| formula | case | method | remark | quadrupole coupling eQVzz/h of ⁷³Ge [MHz] | net spin on the atom (in its Voronoi cell) [electrons] |
|---|---|---|---|---|---|
| α-quartz GeO2 | pair made of F replacing O and an O vacancy, charge 0, spin 1/2, about C1 symmetry, nucleus: Ge with 2 O at 1.78 to 1.79 Å, 2.77 Å from the atom with the most spin | DD-PBE0 on HSE06 geometries | this charge is never the stable one | -90.1 | 0.278 |